Simulation summary

Pb2GeBr6 in P-31m, Sb substituting for Pb, 1 in 6 | PBEsol+SOC (remark: doubtful) | maximum absolute site-resolved orbital moment m_orb 0.019 μB
neodymium aluminum hydride NdAlH6 in R-3m, No. 166, (11-20)-oriented surface, d_slab = 6.3 Å | PBEsol+SOC (remark: doubtful: differences from other cells or methods may come from unequal k-meshes, smearings or other settings) | maximum absolute site-resolved orbital moment m_orb 1.625 μB
NdNiSb2 in P4/nmm, (100) surface, 4.3 Å film | PBEsol+SOC (remark: doubtful: differences from other cells or methods may come from unequal k-meshes, smearings or other settings) | maximum absolute site-resolved orbital moment m_orb 2.079 μB
YGaAl6N8 in P-42m, neutral Al vacancy (site 1 of 3), 32-atom cell | PBEsol+SOC | maximum absolute site-resolved orbital moment m_orb 0.000 μB